We ran r²SCAN molecular dynamics on the recoil ejection of H from the surface of initially bare Cu(111), then modified (added H: 6.1 per nm²) (kick along the outward normal to the H atom, which has 3 H-Cu bonds to the surface and is outermost, 0.66 nm² cell at 0 K) (remark: not checked against measurements) and found that its estimated kinetic energy remaining in the outward motion of H once free of the surface, given a recoil of 2.816 eV is 0.07 eV and its estimated kinetic energy remaining in the outward motion of H once free of the surface, given a recoil of 4.128 eV is 1.39 eV. When an N atom (in a molecule with no bond to the surface; bonded to 2 C and Ta; accepting an H bond from O) of intact adsorbed Ta(NMe2)5 on a-SiO2 with OH coverage of 4.1 nm⁻² (θ = 0.69 nm⁻²) is calculated with r²SCAN on r²SCAN+rVV10 geometries (remark: one small patch, and a learned potential made the glass; the surface is metastable, as it has a lower form; at best metastable, as a reacted form is lower), the ground-state partial charge on N from Bader analysis is -1.28 e, the QTAIM charge of N in the presence of the core hole, including the hole's charge is -1.20 e and the number of electrons gained by the adsorbate on core-hole formation from Bader analysis, which overestimates the charge transfer is 0.10. When TiN (Fm-3m) (in uniaxial strain normal to (110), lateral lattice held) is calculated with r²SCAN (remark: run without spin, though a magnetic state lies lower at the highest stress; past the first instability in r2SCAN), the E_strain at tensile strain ε = 27% is 665.8 meV/atom, the E_strain at tensile strain ε = 30% is 769.7 meV/atom, the E_strain at tensile strain ε = 33% is 873.4 meV/atom, the E_strain at tensile strain ε = 36% is 976.5 meV/atom and the E_strain at tensile strain ε = 39% is 1078.7 meV/atom. We ran ωB97M-V/C-PCM//B3LYP-D4 on aqueous Y-O scission with F⁻ as the etching species (Y(OH)2(H2O)-OY(OH)2(H2O) cluster for Y2O3) (pathway with the entering group first bound to the metal, at 1 M etchant with 3 more explicit waters) (remark: this method missed its lab check; includes the metal's uptake of water; the metal may hold too few waters; forms with a further bridge, which can be much lower, were left out) and found that its Gibbs free energy of the reactant complex relative to the separated reactants at 25 °C is -109.7 kJ mol⁻¹, its relative Gibbs energy of TS1 (Y-F formation, 25 °C, separated reactants taken as zero) is -53.1 kJ mol⁻¹, its Gibbs free energy change from the separated reactants to the bond-intact intermediate bearing a new non-water ligand on the metal center at 25 °C is -146.2 kJ mol⁻¹, its relative free energy of TS2 at 25 °C (Y-O cleavage, separated reactants taken as zero) is -53.0 kJ mol⁻¹ and its G(product complex) − G(separated reactants) at 25 °C is -44.6 kJ mol⁻¹. When the aqueous cleavage of the Nb-O bond of NbO(OH)2-ONbO(OH)2 (a cluster model of Nb2O5) by F⁻ (3 further explicit waters, etchant at 1 mol/L, a path on which the metal first binds the new group) is calculated with ωB97M-V/SMD//B3LYP-D4 (remark: this method missed its lab check; the metal has fewer neighbors than in many solids, so may react far more easily than its film; the metal may hold too few waters; ωB97M-V's barriers on metals are below measured ones; forms with a further bridge, which can be much lower, were left out), the gas-phase electronic contribution to ΔG‡ at 25 °C is 33.4 kJ mol⁻¹, the contribution of implicit solvation to the free energy of activation at 25 °C is 14.6 kJ mol⁻¹, the ΔZPE term of the free-energy barrier ΔG‡ at 25 °C is 1.3 kJ mol⁻¹, the thermal enthalpy contribution to the Gibbs free energy of activation at 25 °C is -4.0 kJ mol⁻¹ and the entropy correction (-TΔS) to the Gibbs activation energy at 25 °C is 7.1 kJ mol⁻¹. We ran rev-vdW-DF2 on CH3CHOH on Co(0001) and found that its d(C_ads–Co_surf), shortest is 2.03 Å, its d(H_ads–Co_surf), shortest is 1.84 Å, its d(O_ads–Co_surf), shortest is 2.11 Å, its max. C-H bond length (adsorbate) is 1.15 Å, its C–C bond length in the adsorbate is 1.52 Å and its adsorbate C–O bond length is 1.48 Å. When gaseous SbO2(OH)⁺ (doublet, cation of: hydroxodioxoantimony) is calculated with ωB97X-D3(BJ), the maximum Hirshfeld atomic spin population among the single-atom O ligands at the Sb centre is 0.97 and the Hirshfeld spin population of the OH ligand is 0.01. We ran ωB97M-V//ωB97X-D3(BJ) on the gas-phase dissociative ionization e⁻ + phenol → OPh⁺ + H + 2 e⁻ and found that its 0 K thermochemical limit for the reaction is 12.23 eV. We ran HISS on the +2 charge state of a peroxide created by self-trapping of holes in a-In-Ga-O (In-to-Ga ratio of 3 to 1) (on atoms at most a few Å from an O site at the VB maximum, starting bond distances to Ga/In/In = 1.82/2.06/2.10 Å, E_C − E_F = 0, ref. perfect film) (remark: a learned potential made the glass; not checked against measurements, and a related check on crystals missed; one site in one model) and found that its formation energy of the defect in the +2 charge state is 2.87 eV. When a free-standing (111) film of 8 cation layers cut from polar orthorhombic (Pca21) HfO2 (polar axis c, with 4 H2O taken up on each face per 45 Å² cell) is calculated with PBEsol on r²SCAN+rVV10 geometries (remark: not checked against measurements; some molecules are loosely bound and turn easily; sensitive to the arrangement of H), the vacuum level difference between the polar faces (positive minus negative) is -2.82 eV. When a Ga atom (bonded to 5 O; to 4 O without the defect; 2.45 Å from the defect) at interstitial H (charge -1; as a hydroxyl; nearest metals Zn at 2.3 Å, Ga at 2.4 Å, Ga at 2.4 Å, In at 2.8 Å and In at 3.2 Å) in a-In–Ga–Zn–O with cation ratio In:Ga:Zn = 1:3:2 is calculated with HSE06 on r²SCAN geometries (remark: such values missed their lab check; a learned potential made the glass; metals trap two of the electrons, and in HSE06 such forms are almost never as stable as charge +1; includes a lasting rearrangement of the glass; the sign means little, as η is near 1), the ⁷¹Ga NMR quadrupolar coupling parameter C_Q is -16.1 MHz. We ran PBEsol on r²SCAN+rVV10 geometries on Al substituting for Hf paired with an O vacancy at the 180° domain wall on (010) in polar orthorhombic (Pca2₁) HfO2 (X_2^- mode keeps its sign across the DW, polar layers unshifted, q = +1, pair at (0, 0, 0) and (0.25, -0.25, 0.25) in the nonpolar reference cell, O_3c site, 1 pair/53 Å² of DW) (remark: not checked against measurements; the defect partly reverses its neighbours; the wall slides freely from some places; uncorrected for its images' field, which can attract the wall) and found that its defect binding energy at the domain wall, where positive values favour binding is 0.347 eV. We ran PBEsol on r²SCAN geometries on the model's 32 Hf atoms bonded to seven O in the monoclinic HfO2(001) in a stack of TaC(001)/m-HfO2(001)/TaC(001) stack (remark: atoms' shifts narrowly missed their lab check; one small model of the interface; the shift's zero is unsure by a few tenths of an eV; the frozen core made Hf's shifts 21% too large in test molecules) and found that its average hafnium 4f binding-energy shift without final-state effects, measured from the mean line position in monoclinic HfO2(001) at a distance of 3 to 5.5 Å from the metal is 0.40 eV, its minimum initial-state Hf 4f core-level shift relative to the mean line position 3 to 5.5 Å from the metal in monoclinic HfO2(001) is 0.08 eV and its upper end of the range of initial-state hafnium 4f XPS shifts from the mean peak position in monoclinic HfO2(001) at a distance of 3 to 5.5 Å from the metal is 0.65 eV. When one NO molecule in borophosphosilicate glass with three B and two P to 14 Si (modelled as Si28B6P4O75) (at one cell's lowest site, centred 3.02 Å from the nearest atom of the undisturbed glass, closest contact N to O 2.90 Å) is calculated with PBE0-D3(BJ) on r²SCAN+rVV10 geometries (remark: not checked against measurements; the glass is a bond-switching model; the search can miss sites where the gas takes an electron or reacts), the solution energy (relative to the free gas, negative if bound) is -0.26 eV. When one Ti atom on free-standing monolayer 1H-MoSe2 with a vacancy of one Mo and all its six Se neighbours is calculated with r²SCAN+rVV10 (remark: this method missed its lab check; may not be converged; the empty opening is metastable), the E_TS − E_free atom for penetration through the sheet is -6.50 eV, the relative energy of the pass-through transition state (zero: Ti atom in its bulk) is -1.63 eV and the energy relative to an adatom on the pristine sheet at the transition state for passing through is -4.52 eV. When the reaction Ru(acac)2(CO)2 → Ru(acac)(CO)2* + acac* (with further changes of bonds; Ru(acac)2(CO)2 = bis(acetylacetonato)dicarbonylruthenium) on bare C54-TiSi2(001) (1.57 nm² cell, gas at 10 Pa) is calculated with transition-state theory on r²SCAN+rVV10 (remark: this method missed its lab check on sticking probabilities; a higher saddle may lie on the way; a lower, reacted state exists; crowded by its periodic images; includes a rearrangement of the surface; other bonds change too; the adsorbed molecule has a nearly broken bond; the slab has a lower form), the Arrhenius parameter E_a for the rate constant from the adsorbed state at 250 °C is 1.27 eV, the log10 of the frequency factor for reaction of the adsorbed molecule in s⁻¹ at 250 °C is 14.9, the log10 of the surface reaction rate constant relative to the adsorbed state, k in s⁻¹, T = 250 °C is 2.7 and the log10(forward TOF / s⁻¹) at 250 °C, without the back reaction is 2.7. When amorphous Si4O5N2 with one added Cu atom (+1 charge state, average over supercells) is calculated with PBEsol on r²SCAN geometries (remark: not checked against measurements; a learned potential made the glass), the E_m for migration 10 Å away from the lowest-energy site is 1.90 eV. We ran rev-vdW-DF2//PBE0-D3(BJ) on the gas-phase reaction Ta(CH3O)5 → TaH(CH3O)4 + HCHO (remark: not checked against measurements) and found that its molar reaction enthalpy at 298 K is 204.6 kJ mol⁻¹. We ran r²SCAN+rVV10 on Li adatom on a freestanding 2H-MoS2 monolayer and found that its thermodynamically stable charge state with the Fermi level at mid-gap is 1 e. When the gas-phase reaction HfF3Cl → HfF2Cl + F is calculated with a collision-limit estimate on r²SCAN-D4//PBE0-D3(BJ) (remark: not checked against measurements), the upper bound on log10(k∞/s⁻¹) at 200 °C is -55.5, the upper bound on log10(k∞/s⁻¹) at 300 °C is -42.8 and the upper bound on log10(k∞/s⁻¹) at 400 °C is -33.9. We ran transition-state theory on optB88-vdW//r²SCAN+rVV10 (no better than guessing on published processes) on the initial uptake of HfCl4 after the inhibitor acetic acid (100 Pa; a layer with a one-molecule gap in each cell wherever it stays) on clean Mo(110) vs. amorphous SiO2 with 4.1 OH/nm² (gas-phase precursor at a pressure of 10 Pa) (remark: r2SCAN+rVV10 missed its lab check on sticking probabilities; first steps on ideal surfaces, not a film's selectivity; one patch of a glass that a learned potential made; the slab has a lower form; this approach missed its lab check on selectivity; uptake on SiO2 may be too low) and found that its log10 of the relative uptake rate on Mo(110) versus SiO2 at 150 °C is 0.0. We ran r²SCAN+rVV10 on the band of the symmetric C-H stretch of CH3 bonded to N (2 modes per cell) at the reacting site after the step O-H* + SiMe2(NMe2)2 → O-SiMe2(NMe2)* + HNMe2 on hydroxylated α-Al2O3(0001) slab bearing 15.3 bridging OH per square nanometer of surface (cell covering 1.4 square nanometres) (remark: not checked against measurements; the product may have lower forms) and found that its absolute IR intensity A per cell (E-field perpendicular to the surface) is 150 km/mol. When Al(CH3CH(CH2)CH3)(CH2CHCH2) adsorbed on Al/Rh-terminated RhAl(110) is calculated with optB88-vdW//rev-vdW-DF2 (remark: the same calculation in rev-vdW-DF2 missed its lab check), the reaction energy of formation from solid aluminum, gaseous CH4 and gaseous H2 is 3.26 eV. When polar orthorhombic (Pca21) HfO2 with Be on 6.25% of the cation sites and compensating vacancies on 3.12% of the O sites (stress-free, one quasi-random Hf30Be2O62 cell, uniform polarization reversal with the polar and spacer layers swapping roles) is calculated with HSE06 on r²SCAN+rVV10 geometries (remark: another path to the same state is lower), the theoretical energy band gap (at the transition state) is 5.9 eV. When O vacancy in amorphous In–Zn–O with a cation ratio In:Zn of 1:2 is calculated with HISS (remark: a learned potential made the glass; not checked against measurements; some of its traps are shallow in r2SCAN, and may ionise in a larger cell), the standard deviation among samples of the (+2/0) adiabatic transition level, each charge's most stable site is 0.15 eV. When Mg_Rh at the ISF on the (111) plane in metallic rhodium (Fm-3m) is calculated with r²SCAN, the Bader charge on Mg at the site closest to the fault plane is 1.62 e, the distance between magnesium and its closest atom, for Mg on the site nearest the fault plane is 2.7 Å, the Bader charge on Mg in the bulk-like region far from the fault is 1.61 e, the Mg nearest-neighbour distance far from the fault plane is 2.697 Å and the ΔV_rel at a site remote from the fault plane is 1.6 Å³. We ran r²SCAN-D4/SMD//B3LYP-D4 with no outer waters and a literature proton hydration energy on the aqueous half-reaction [Ce(NH3)(H2O)8]⁴⁺ + e⁻ ⇌ [Ce(NH3)(H2O)8]³⁺ (remark: the same calculation in ωB97M-V/SMD missed its lab check; the method's mean absolute error on like measurements is 0.26 V; Ce's f orbital was held fixed, which can move it by several kJ/mol) and found that its E°_red (vs. SHE) is 1.68 V. We ran RPBE//rev-vdW-DF2 on the reaction Ru(dmbd)(CO)* → Ru(dmbd)* + CO* on Ru(0001) (dmbd: 2,3-dimethylbutadiene) (remark: the top lies below the separated reactants or products) and found that its reaction barrier measured from the adsorbed reactant is -0.20 eV. We ran r²SCAN on a suspended (111)-oriented film, 0.62 nm in thickness, of nickel disilicide (Fm-3m) (6 atomic layers, Si termination top and bottom, bulk-truncated d_12(Si–Ni) = 0.78 Å, ordered O adatoms (8 nm⁻²) on the top face only) and found that its relaxed interlayer distance between layers 1 and 2 from the top is 0.760 Å, its relaxed interlayer distance between layers 2 and 3 from the top is 0.806 Å and its relaxed interlayer distance between layers 3 and 4 from the top is 1.543 Å. We ran HSE06 on r²SCAN geometries on a Zn atom (bonded to 4 O at 1.97 to 2.05 Å) in amorphous InGaZnO4 (cooled at 3 K/ps) (defect-free, quenched sample 3) (remark: such values missed their lab check; a learned potential made the glass) and found that its electric quadrupole interaction constant C_Q(⁶⁷Zn) is -17.8 MHz. When HCOOH* dissociation to COOH* + H* on Cl/Mo(110) with 5.3 Cl atoms/nm² (1.12 nm² of surface per periodic cell) is calculated with harmonic transition-state theory on r²SCAN+rVV10//rev-vdW-DF2 (remark: the same calculation in rev-vdW-DF2 missed its lab check on clean surfaces' barriers; the layer rearranges into a higher form than its reference, and a lower one may exist; the barrier may be too high, as the path starts above the reactants' lowest state), the base-10 logarithm of the forward reaction rate constant in s⁻¹ at 200 °C is 11.0, the base-10 logarithm of the forward reaction rate constant in s⁻¹ at 300 °C is 11.4 and the base-10 logarithm of the forward reaction rate constant in s⁻¹ at 400 °C is 11.6. When the gas-phase dissociation WCl5(SMe2) → WCl5 + Me2S is calculated with r²SCAN-D4//ωB97X-D3(BJ) (remark: not checked against measurements), the ΔE_diss(0 K) is 0.97 eV.